| Compound | System | Method | Remark | log10(K$_{eq}$) at T = 25 °C |
|---|---|---|---|---|
| [WO$_{4}$]2- + C$_{2}$H$_{4}$O$_{3}$ = [WO$_{2}$(C$_{2}$H$_{2}$O$_{3}$)(OH)$_{2}$]2- (aqueous) | ligand, in any protonation state: glycolate | PBE0-D3(BJ)/SMD//B3LYP-D4 with 12 explicit outer waters | not checked against measurements, and ωB97M-V/SMD's mean absolute error on binding constants is 2.5 log units | 2.3 |